Simulation summary

crystal & symmetry & system & theory & remark & formation energy [eV/atom] & experiment \\
\hline
Sn3Ge6Se2S4Te3 & Cm & - & LDA & doubtful: it includes the strain energy of another functional's geometry & -0.23 & - \\
hexagonal Y3ScB8 & P6/mmm & - & LDA & doubtful: it includes the strain energy of another functional's geometry & -0.67 & - \\
CdI2-type platinum diselenide & - & - & PBE+D3(BJ) & - & -0.37 & - \\
monoclinic W2Mo2Se3Te5 & Pm & - & r2SCAN+rVV10 & doubtful: it includes the strain energy of another functional's geometry & -0.31 & - \\
orthorhombic Al4BSbAs4 & Imm2 & - & SevenNet-0 (machine-learned potential) & - & -0.26 & - \\
Ni2In-type Zr2Al & - & - & PBE & doubtful: it includes the strain energy of another functional's geometry & -0.35 & - \\
cubic ReSTe & F-43m & - & PBE & doubtful: it includes the strain energy of another functional's geometry & -0.41 & - \\
PdRuSi & P-62m & - & MACE-MPA-0 (machine-learned potential) & - & -0.46 & - \\
trigonal Ca3Zn6As3BiP2 & P31m & - & optB88-vdW & doubtful: it includes the strain energy of another functional's geometry & -0.61 & - \\
orthorhombic Ga3AlP3Sb & Pmm2 & - & PBEsol & - & -0.33 & - \\
hexagonal TiCoSi & P-62m & - & PBEsol & doubtful: it includes the strain energy of another functional's geometry & -0.86 & - \\
orthorhombic TaWSe4 & Pmmn & two-dimensional structure, layer count 1 & PBE+D3(BJ) & - & -0.55 & - \\
orthorhombic FeNiB2 & Pmn2_1 & - & PBEsol & doubtful: it includes the strain energy of another functional's geometry & -0.41 & - \\
In2GaAl3P6 & P31m & - & PBEsol & - & -0.41 & - \\
heazlewoodite (nickel subsulfide) & - & - & SevenNet-l3i5 (machine-learned potential) & - & -0.39 & formation enthalpy -47.5 kcal/mol (298 K, H2-H2S equilibrium) \\
V2SnPtS4Se4 & - & two-dimensional structure & PBE & - & -0.47 & - \\